| Crystal | Space group | System | Theory | Result |
|---|---|---|---|---|
| Ag2HgBr4 | Cmmm | - | r2SCAN+rVV10 | modulus of rigidity (G) 10 GPa; Young's modulus (Y) 27 GPa |
| orthorhombic intermetallic Re₈OsIr | No. 38 | (001) slab | DFT (r2SCAN) | surface energy γ 3.15 J/m2 |
| PtBe5 | F-43m | - | hybrid DFT (HSE06) | calculated band gap Eg 0.33 eV |
| cubic Bi₄CuNb₆Te₁₀ (bismuth copper niobium telluride) | No. 217 | - | r2SCAN+rVV10 | theoretical density 9.06 g/cc; cohesive energy 4.12 eV per atom; DOS at EF 0.342 per eV per atom |
| cubic Pm₃Pd₂₀P₆ (promethium palladium phosphide) | No. 225 | - | r2SCAN, Reuss's bound at 300 K | bulk modulus in the Reuss approximation at T = 300 K from the r2SCAN meta-GGA 150.9 GPa |
| hexagonal Ba₃Zn₂Ge₄ (barium zinc germanide) | No. 189 | - | DFT (r2SCAN) | volume 27.4 Å³/atom |
| Rb2Ba6Pd | P-3m1 | start: r²SCAN | G0W0@r2SCAN | G0W0 electron lifetime at 2 eV 2.3 fs; hot-electron inelastic mean free path at 2 eV calculated with G0W0 0.4 nm; inelastic lifetime τ of 2 eV holes in the G0W0 approximation 1.6 fs; hole IMFP at 2 eV (G0W0) 0.5 nm; hot-electron inelastic mean free path at 5 eV calculated with G0W0 0.2 nm |
| orthorhombic ordered InAs₀.₂₅P₀.₇₅ | No. 38 | - | hybrid DFT (HSE06) | calculated band gap Eg 1.11 eV |
| orthorhombic RhAsSe | No. 29 | - | Meep, on r2SCAN+rVV10 with the gap of HSE06 | polarization extinction ratio (PER) of the wire grid at 365 nm 48.1 dB; pass-axis transmittance of the wire grid at 365 nm 59 % |
| trigonal CaBi₆S₄ (calcium bismuth sulfide) | No. 164 | - | DFT (r2SCAN) | calculated band gap Eg 0.00 eV |
| L12 Fe₃Ni | - | - | revTPSS | E_f 0.07 eV per atom |
| cubic ordered Cd₀.₂₅Zn₀.₇₅Te | No. 215 | - | HSEsol | volume 29.4 Å³/atom |